{"formula": "cubic perovskite BaNbO3 (111) surface", "case": "top layer half a plane of Nb, then BaO3", "xc": "DFT (r2SCAN)", "WF [eV]": 3.0}